formula, symmetry, case, theory, result
NbO₈VY₂, I4̄m2, -0.5% (110) biaxial strain, HSE06, cell length a 7.183 Å; cell length c 6.429 Å; ρ_calc 4.503 g/cm3; ⟨dNN⟩ 1.853 Å; shortest Nb nearest-neighbour distance 1.828 Å; longest Nb bond length in the first coordination shell 1.828 Å
CsMg4PAs2, P4/mmm, -, AM05, θD from elastic constants 282.9 K
BaLaO₆Ti₂, P4/mmm, at 5 GPa, PBEsol, N(E) within ~0.2 eV of EF 0.251 states/eV per atom
SrBaBi, I4/mmm, on the lattice of SrBaSb, mTASK, N(E) within ~0.2 eV of EF 0.289 states/eV per atom